{"compound": "ordered Pb2Te2Se0.5S0.5", "space_group": "No. 10", "method": "HSE", "calculated energy band gap [eV]": 0.00}
{"compound": "LN-type O3SnZn", "system": "+0.75% strain applied along the [0001] axis", "method": "r²SCAN", "average strain perpendicular to the loading direction [%]": -0.196}
{"compound": "intermetallic RuAl2", "space_group": "No. 139", "method": "r²SCAN", "unit-cell edge length a [Å]": 3.122, "c-axis length [Å]": 8.437, "crystallographic density D_x [g/cm³]": 6.262, "avg. NN distance r_NN [Å]": 2.584, "measured": "RuAl2 (Fddd): density = 6.206 g/cm³ (X-ray)"}
{"compound": "MgBe3Te4 (magnesium beryllium telluride)", "space_group": "No. 215", "method": "DFT-LDA", "mean electronic dielectric constant ε_∞": 7.054, "zero-frequency electronic refractive index (directional average)": 2.656, "birefringence (n_e − n_o)": 0.000}
{"compound": "RbInSe", "space_group": "Cmcm", "system": "+1% uniaxial strain along [010]", "method": "GGA-PBEsol", "remark": "without LO-TO splitting", "maximum zone-center phonon frequency (no LO-TO splitting) [cm⁻¹]": 178}
{"compound": "BrI3K2Sn", "space_group": "No. 71", "method": "HLE16", "harmonic mean of the directional hole effective masses [m₀]": 0.233}
{"compound": "MgO4Se", "space_group": "No. 82", "system": "+1.5% biaxial strain parallel to (001), zero out-of-plane strain", "method": "SevenNet-l3i5+D3(BJ) (machine-learned potential)", "strain-induced change in total energy [meV per atom]": 0.562, "⟨σ_∥⟩ (tension positive) [GPa]": 0.332}
{"compound": "KCd4Sb3 (potassium cadmium antimonide)", "space_group": "No. 123", "method": "r²SCAN", "formation enthalpy [eV atom⁻¹]": -0.25}
{"compound": "intermetallic MgHfZn", "space_group": "No. 107", "method": "GGA-PBEsol", "(ρλ)_avg over directions [10⁻¹⁶ Ω m²]": 12.73, "in-plane ρ_0 × λ (⊥ c) [10⁻¹⁶ Ω m²]": 9.545, "ρλ along the c-axis [10⁻¹⁶ Ω m²]": 38.41, "VRH Poisson's ratio": 0.259, "polycrystalline longitudinal sound velocity [km s⁻¹]": 4.136, "transverse sound velocity v_t of the polycrystalline aggregate [km s⁻¹]": 2.360}
{"compound": "BaS3Si", "space_group": "No. 12", "method": "revM11", "calculated min. direct gap [eV]": 9.063}
{"compound": "CsLiZnSe2", "space_group": "I-4m2", "method": "r²SCAN", "crystallographic density D_x [g/cm³]": 4.641, "avg. NN distance r_NN [Å]": 2.769, "unit-cell edge length a [Å]": 4.205, "c-axis length [Å]": 14.70, "average Se-site bond length (4 nearest neighbors) [Å]": 2.526}
{"compound": "Mg5SSeTe3", "space_group": "R3m", "system": "-1.6% uniaxial strain along [0001]", "method": "HSE", "calculated energy band gap [eV]": 2.61}
{"compound": "V10NiPt", "space_group": "P-1", "method": "GGA-PBEsol", "bulk modulus K [GPa]": 217}
{"compound": "AgAuCuPSe4", "space_group": "I-4", "method": "SCAN0", "volume [Å^3/atom]": 22.7}
{"compound": "As2BaMg2O8", "space_group": "No. 148", "system": "under 4.5 GPa", "method": "r²SCAN+D4", "volume [Å^3/atom]": 12.0}
{"compound": "ordered MgSe0.5Te0.5", "space_group": "No. 122", "system": "(100) in-plane biaxial strain of +1.5%", "method": "GGA-PBEsol", "remark": "without LO-TO splitting", "maximum zone-center phonon frequency (no LO-TO splitting) [cm⁻¹]": 300}
{"compound": "Al3As3BSb", "space_group": "No. 156", "system": "fixed Al3BP3Sb cell", "method": "GGA-PBEsol", "near-Fermi-level density of states (DOS, window half-width ≈ 0.2 eV) [states/eV per atom]": 0.130}
{"compound": "O2Ti(B)", "system": "+1.5% strain applied along the [001] axis", "method": "r²SCAN", "static dielectric constant ε_0": 29.2, "measured": "unstrained TiO2 (rutile, P42/mnm): static permittivity = 173 (single crystal, along the principal crystal axis)"}
{"compound": "intermetallic Cr2PtAu5", "space_group": "No. 139", "method": "HSE", "calculated energy band gap [eV]": 0.00}
{"compound": "intermetallic Sc3PdGa5", "space_group": "No. 189", "method": "MS-B86bl", "near-Fermi-level density of states (DOS, window half-width ≈ 0.2 eV) [states/eV per atom]": 0.261}
{"compound": "thortveitite-type Ge2In2O7", "space_group": "No. 12", "system": "+1.2% shear, axes [100] and [010]", "method": "GGA-PBEsol", "strain-induced change in total energy [meV per atom]": 0.280, "τ [GPa]": 0.575}
{"compound": "Mo2Ge (molybdenum germanide)", "space_group": "No. 139", "method": "DFT-LDA", "volume [Å^3/atom]": 14.8}
{"compound": "intermetallic RuNiAgAl2", "space_group": "No. 107", "method": "optB86b-vdW", "formation enthalpy [eV atom⁻¹]": -0.42}
{"compound": "intermetallic Zr6CdGa", "space_group": "No. 200", "method": "rSCAN", "formation enthalpy [eV atom⁻¹]": -0.24}
{"compound": "Ca3Ag2Cu", "space_group": "Cmmm", "method": "HSE", "volume [Å^3/atom]": 25.5}
{"compound": "ordered CdS0.8Se0.2", "space_group": "No. 82", "method": "Stillinger-Weber (force field)", "elastic stiffness constant C44 [GPa]": 44.16, "VRH Poisson's ratio": 0.229, "polycrystalline longitudinal sound velocity [km s⁻¹]": 4.714, "transverse sound velocity v_t of the polycrystalline aggregate [km s⁻¹]": 2.793, "θ_D^el [K]": 313.4}
{"compound": "Al2As6Ga5Sb", "space_group": "No. 160", "method": "r²SCAN", "remark": "without LO-TO splitting", "maximum zone-center phonon frequency (no LO-TO splitting) [cm⁻¹]": 380}
{"compound": "Hf3S2Se2Te2", "space_group": "P3m1", "method": "r²SCAN+rVV10+SOC", "near-Fermi-level density of states (DOS, window half-width ≈ 0.2 eV) [states/eV per atom]": 0.176}
{"compound": "ordered Si3Sn0.5Ge1.5C", "space_group": "No. 42", "method": "r²SCAN", "average electron effective mass [m₀]": 0.21}
{"compound": "ZnTlAlSeTe3", "space_group": "P1", "method": "optB88-vdW", "remark": "doubtful: the gap is so narrow that the bands may be crossed or inverted", "calculated min. direct gap [eV]": 0.249}
{"compound": "RbO2Cl", "space_group": "Cmcm", "system": "+0.5% biaxial strain in the (001) plane", "method": "r²SCAN+D4", "static dielectric constant ε_0": 5.4}
{"compound": "Hg3Mg2Se3Te3Zn", "space_group": "No. 8", "method": "GGA-PBEsol", "remark": "doubtful: the gap is so narrow that the bands may be inverted", "average electron effective mass [m₀]": 0.04}